Task: estimate the transition-state theory on optB88-vdW//r2SCAN+rVV10 (no better than guessing on published processes) result for the initial uptake of bis(ethylcyclopentadienyl)ruthenium after the inhibitor 3-hexyne (100 Pa; a layer with a one-molecule gap in each cell wherever it stays) on clean Mo(110) vs. methylated amorphous SiO2 as a proxy for SiOCH, with Si-CH3 and OH densities of 2.8 and 1.4 nm⁻² (partial pressure of the precursor: 10 Pa) (remark: r2SCAN+rVV10 missed its lab check on sticking probabilities; first steps on ideal surfaces, not a film's selectivity; one patch of a glass that a learned potential made; the slab may have a lower form; this approach missed its lab check on selectivity; uptake on Mo(110) is rough; uptake on SiOCH may be too high).
Answer: log10 of the uptake rate on Mo(110) over that on SiOCH (250 °C) 12.0 and log10 of the uptake rate on Mo(110) over that on SiOCH (350 °C) 9.2